First-principles data

With transition-state theory on optB88-vdW//r2SCAN+rVV10, we obtain for the reaction O-[C8H11O2Si]* + MoCl5 → O-MoCl4* + [C8H11O2Si]Cl at a full inhibitor layer of trimethoxy(phenyl)silane (bound by SiPh(OMe)3 + H* → SiC8H11O2* + CH4O; 2.1 per nm²) on amorphous SiO2 surface with an OH density of 4.1 nm⁻² (cell footprint 1.45 nm², gas pressure set to 10 Pa) (remark: not checked against measurements; an unconfirmed saddle; one patch of a glass that a learned potential made; the slab has a lower form; with estimated vibrations) a log10 of the net rate per site in s⁻¹, ignoring competing reactions (250 °C) of -14.5, a log10 of the net rate per site in s⁻¹, ignoring competing reactions (400 °C) of -11.5 and a log10 of the net rate per site in s⁻¹, ignoring competing reactions (550 °C) of -9.6. With transition-state theory on ωB97M-V//r2SCAN+rVV10, we obtain for the reaction N-H* + Ru(EtCp)2 → N-Ru(EtCp)* + EtCpH (Ru(EtCp)2 = bis(ethylcyclopentadienyl)ruthenium) at a full inhibitor layer of pivalic acid (bound by tBuCOOH + NH2* → C5H9O2* + NH3; 3.4 per nm²), less one molecule per cell, on amorphous Si3N4 film surface with NH2 and NH site densities of 4.3 and 4.3 nm⁻², respectively (cell footprint 1.16 nm², gas pressure set to 10 Pa) (remark: not checked against measurements; a higher saddle may lie on the way; its edge-sharing tetrahedra may be unusually reactive; one patch of a glass that a learned potential made; the slab has a lower form; with estimated vibrations) a log10 of the net rate per site in s⁻¹, ignoring competing reactions (150 °C) of -41.4, a log10 of the net rate per site in s⁻¹, ignoring competing reactions (250 °C) of -33.7 and a log10 of the net rate per site in s⁻¹, ignoring competing reactions (350 °C) of -28.5. Calculations on the reaction Mo(cht)(CO)3 → Mo(cht)(CO)2* + CO (Mo(cht)(CO)3 = tricarbonyl(cycloheptatriene)molybdenum) at a full inhibitor layer of acetylacetone (enol) (bound by Hacac + OH* → C5H7O2* + H2O; 3.6 per nm²), less one molecule per cell, on amorphous Al2O3 surface with an OH density of 7.2 nm⁻² (cell footprint 1.11 nm², gas pressure set to 10 Pa) with transition-state theory on ωB97M-V//r2SCAN+rVV10 (remark: not checked against measurements; a lower path may exist; an unconfirmed saddle; one patch of a glass that a learned potential made; the slab has a lower form; with estimated vibrations) yield a log10 of the net rate per site in s⁻¹, ignoring competing reactions (150 °C) of -23.5, a log10 of the net rate per site in s⁻¹, ignoring competing reactions (250 °C) of -19.4 and a log10 of the net rate per site in s⁻¹, ignoring competing reactions (350 °C) of -16.7. Calculations on the reaction MeSH → SMe* + H* (by S-H scission; MeSH = methanethiol) on clean (0001) facet of Ru (cell footprint 1.01 nm², gas pressure set to 10 Pa) with transition-state theory on r2SCAN+rVV10 (remark: this method missed its lab check on sticking probabilities) yield a log10 of the net rate per site in s⁻¹, ignoring competing reactions (150 °C) of 4.6, a log10 of the net rate per site in s⁻¹, ignoring competing reactions (250 °C) of 4.5, a log10 of the net rate per site in s⁻¹, ignoring competing reactions (350 °C) of 4.5 and a log10 of the net rate per site in s⁻¹, ignoring competing reactions (450 °C) of 4.5. Calculations on the reaction O-[C3H9Si]* + Hf(MeCp)2Me2 → O-Hf(MeCp)2Me* + [C3H9Si]Me (Hf(MeCp)2Me2 = dimethylbis(methylcyclopentadienyl)hafnium) at a full inhibitor layer of (dimethylamino)trimethylsilane (bound by SiMe3(NMe2) + H* → SiC3H9* + C2H7N; 2.5 per nm²) on amorphous HfO2 with 6.7 OH per nm² (1.19 nm² cell, gas at 10 Pa) with transition-state theory on optB88-vdW//r2SCAN+rVV10 (remark: not checked against measurements; from a constrained structure, not a true saddle; one patch of a glass that a learned potential made; the final products' energy is unknown; with estimated vibrations) yield a log10 of the net rate per site in s⁻¹, ignoring competing reactions (150 °C) of -36.7, a log10 of the net rate per site in s⁻¹, ignoring competing reactions (250 °C) of -30.3 and a log10 of the net rate per site in s⁻¹, ignoring competing reactions (350 °C) of -25.9.